rev-vdW-DF2 gives the elementary step CH3NCH* → CH3NC* + H* over the silicon-terminated (021) facet of C49-phase TiSi2 (axis convention a < c < b) (remark: this method missed its lab check) a forward activation barrier from the adsorbed reactant of 0.67 eV.
HSE06 (relaxed in HSE06) predicts that substitutional F at the O site in a-InGaZnO with In:Ga:Zn = 1:1:2 (averaged across sites) (remark: a learned potential made the glass; not checked against measurements; some of its traps are shallow in r2SCAN, and may ionise in a larger cell) has a (+1/−1) defect level below the bottom of the conduction band of -0.51 eV.
HSE predicts that Be replacing W (BeW) in 2H-tungsten disulfide (chemical potentials referenced to the elemental phases) (remark: a hybrid suits this metal reservoir poorly; not checked against measurements) has a formation energy at the VBM for charge state 0 of 4.84 eV.
transition-state theory on optB88-vdW//r2SCAN+rVV10 gives the reaction HfCp(NMe2)3 → Hf(C5H5)(NMe2)2* + NMe2* (HfCp(NMe2)3 = (cyclopentadienyl)tris(dimethylamido)hafnium) at a full inhibitor layer of hexafluoroacetylacetone (enol) (bound by Hhfac → C5HO2F6* + ½ H2; 2.7 per nm²), less one molecule per cell, on clean Cu(111) surface (1.48 nm² supercell, gas pressure 10 Pa) (remark: not checked against measurements; an unconfirmed saddle; the inhibitors move aside, over an unknown barrier; the product can fall back, so it assumes a further step that takes 1 s; with estimated vibrations) a log10 of the net turnover frequency in s⁻¹ at 150 °C, neglecting competing reactions of -16.8, a log10 of the net turnover frequency in s⁻¹ at 250 °C, neglecting competing reactions of -16.3 and a log10 of the net turnover frequency in s⁻¹ at 350 °C, neglecting competing reactions of -16.4.